Calculated properties

formula	case	method	remark	quadrupole coupling C_Q of ¹¹⁵In [MHz]	field-gradient asymmetry η
a-InGaZnO4 model prepared by cooling at 270 K/ps	In atom (with a share of the trapped electrons; neighbours O at 2.09, 2.10 and 2.15 Å; nearest metal In at 2.68 Å; 1.49 Å from the defect) at an O vacancy (charge 0; the missing O was bonded to 3 In and 1 Ga; nearest metals In at 1.5 Å, In at 2.1 Å, In at 2.4 Å, Ga at 2.8 Å and In at 3.7 Å)	DFT (r2SCAN)	such values missed their lab check, which had only other elements; a learned potential made the glass	247	0.12